1. Zr in P6$_3$/mmc, vacancy-mediated migration of cobalt, substituting for Zr, as a complex with a vacant Zr site: optB86b-vdW on r²SCAN geometries (remark: not checked against measurements) impurity–vacancy binding energy (positive if attractive) 0.18 eV
2. CuAl$_2$ intermetallic in I4/mcm, vacancy-mediated migration of manganese, substituting for Al, as a complex with a vacant Al site: PBEsol on r²SCAN geometries (remark: not checked against measurements) impurity–vacancy binding energy (positive if attractive) 0.20 eV
3. HfN (hafnium nitride) in Fm$\bar{3}$m, vacancy-mediated migration of platinum, substituting for Hf, as a complex with a vacant Hf site: r²SCAN (remark: not checked against measurements) impurity–vacancy binding energy (positive if attractive) 0.69 eV
4. MoN (molybdenum nitride) in Pnma, vacancy-mediated migration of copper, on the Mo site, paired with a V_Mo, axes b < c < a: r²SCAN (remark: not checked against measurements; the perfect host can distort, which makes this less sure; a structure wasn't relaxed in its final electronic state) impurity–vacancy binding energy (positive if attractive) 0.31 eV